Computed values

alpha-gallium nitride, Co dopant on a Ga site (Co(Ga)), charge -1, spin 3/2, about C3v symmetry, nucleus: Ga with 4 N at 1.95 to 1.97 Å, 5.17 Å from the atom with the most spin by PBEsol on HSE06 geometries (remark: the isotropic part lacks core polarization) => isotropic hf interaction constant a of ⁶⁹Ga -1.15 MHz, anisotropic part (A∥ − a_iso)/2 of the ⁶⁹Ga hyperfine interaction 0.16 MHz